compound & case & theory & remark & result \\
\hline
amorphous HfO$_2$ with 6.7 OH per 100 Å² of surface & tetrakis(dimethylamido)hafnium adsorbed on a full inhibitor layer of 1-hexyne (bound by BuCCH + OH* → C6H9* + H2O; 5.0 per nm²), 1.19 nm² cell, gas at 10 Pa & transition-state theory on HSE06-D3(BJ)//r²SCAN+rVV10 & not checked against measurements; one patch of a glass that a learned potential made; with estimated vibrations & common logarithm of the fraction of sites occupied by the intact molecule at equilibrium at 250 °C, disregarding reactions -8.6 \\
methylated amorphous SiO2 (a model of SiOCH), with 2.8 Si-CH3 and 1.4 OH per nm², carrying the product of O-H* + MoCp2H2 → O-MoH2(C5H5)* + CpH & H2 adsorbed, 1.45 nm² cell, gas at 10 Pa & transition-state theory on HSE06-D3(BJ)//r²SCAN+rVV10 & not checked against measurements; one patch of a glass that a learned potential made; the slab may have a lower form & common logarithm of the fraction of sites occupied by the intact molecule at equilibrium at 250 °C, disregarding reactions -8.8 \\
clean copper (111) surface & RuO4 adsorbed on a full inhibitor layer of butyltrihydroxysilane (bound by Si(nBu)(OH)3 → SiC4H11O3* + ½ H2; 5.4 per nm²), less one molecule per cell,, 1.48 nm² cell, gas at 10 Pa & transition-state theory on optB88-vdW//r²SCAN+rVV10 & not checked against measurements; it binds more strongly between the inhibitors; the reference layer relaxed to a lower form; with estimated vibrations & common logarithm of the fraction of sites occupied by the intact molecule at equilibrium at 250 °C, disregarding reactions -2.7 \\
bare TiN(100) & Mo(CO)6 adsorbed on a full inhibitor layer of butylamine (bound by BuNH2 → C4H10N* + ½ H2; 5.6 per nm²), 1.78 nm² cell, gas at 10 Pa & transition-state theory on optB88-vdW//r²SCAN+rVV10 & not checked against measurements; its electronic state is in doubt; with estimated vibrations & common logarithm of the fraction of sites occupied by the intact molecule at equilibrium at 250 °C, disregarding reactions -9.3 \\
bare Co(0001) & trichloro(cyclopentadienyl)hafnium adsorbed, 0.84 nm² cell, gas at 10 Pa & transition-state theory on optB88-vdW//r²SCAN+rVV10 & not checked against measurements & common logarithm of the fraction of sites occupied by the intact molecule at equilibrium at 250 °C, disregarding reactions 0.0 \\
bare Ru(0001) & bis(ethylcyclopentadienyl)ruthenium adsorbed on a full inhibitor layer of acetone (bound by acetone → C3H5O* + ½ H2; 4.4 per nm²), 1.57 nm² cell, gas at 10 Pa & transition-state theory on rev-vdW-DF2//r²SCAN+rVV10 & not checked against measurements; with estimated vibrations & common logarithm of the fraction of sites occupied by the intact molecule at equilibrium at 250 °C, disregarding reactions -8.5 \\
amorphous MoO$_3$ with 4.1 OH/nm² (model of the native oxide on Mo) & MoCl5 adsorbed on a full inhibitor layer of butylphosphonic acid (bound by BuPO3H2 + OH* → PC4H10O3* + H2O; 3.4 per nm²), 1.46 nm² cell, gas at 10 Pa & transition-state theory on HSE06-D3(BJ)//r²SCAN+rVV10 & not checked against measurements; one patch of a glass that a learned potential made; with estimated vibrations & common logarithm of the fraction of sites occupied by the intact molecule at equilibrium at 400 °C, disregarding reactions -6.8 \\
wurtzite CoO(0001) with 5.7 bridging OH per nm² (a model of cobalt's native oxide), carrying the product of Ru(EtCp)2 → C14H17Ru* + H* (by C-H scission, and then H2O leaves to the gas, taking the surface's OH with it) & H2 adsorbed, 1.40 nm² cell, gas at 10 Pa & transition-state theory on r²SCAN+rVV10 & not checked against measurements; the precursor's own reaction is doubtful & common logarithm of the fraction of sites occupied by the intact molecule at equilibrium at 250 °C, disregarding reactions -7.3 \\